Computed values

gaseous CHClBr2, name: dibromochloromethane
functional: ωB97X-D3(BJ)
Cl-C-H angle: 108 degrees